First-principles data

SrLa2 (space group P-3m1), (10-10)-oriented surface, 6.6 Å film | HSE06 | calculated band gap 0.00 eV
IrCu (space group P4/nmm), (100) surface, 10.8 Å film | PBEsol | calculated band gap 0.00 eV
Mg2CdSe3 (space group Cc) | TASK | calculated band gap 3.70 eV
Cd4Hg2SeSTe4 (space group C222) | r²SCANh | calculated band gap 0.82 eV
Sc2ZrCoCu2Al3 (space group Amm2), (010)-oriented surface, 5.7 Å film | HISS | calculated band gap 0.00 eV
Sc2S2Te (space group Immm) | HSE06 | calculated band gap 1.62 eV
rhombohedral BaBiO3 (space group R-3) | HSE06 | calculated band gap 0.98 eV
Cu4In2SnSb (space group Pm) | HSEsol+SOC | calculated band gap 0.00 eV
ordered In0.5GaAl0.5O3 (space group C2/c), (001)-oriented surface, 10.4 Å film | vdW-DF2 | calculated band gap 1.50 eV
ordered Ca2NBr0.5I0.5 (space group R-3m), (11-20)-oriented surface, 9.3 Å film | HSE06 | calculated band gap 1.91 eV
ordered Ta0.5Nb0.5SiP (space group P4mm) | TASK | calculated band gap 0.00 eV
Gd2S3-type scandium sesquioxide (space group Pnma), (100)-oriented surface, 11.2 Å film | HSE06 | calculated band gap 4.27 eV; vs expt.: bulk Sc2O3 (Ia-3): band gap = 6.0 eV (approximate)